Formula; Space group; System; Method; CBM depth below vacuum [eV]
AuCuGa2O4 (gold copper gallium oxide); P-6m2; (11-20) face, slab thickness = 4.5 Å; DFT-r2SCAN; 4.17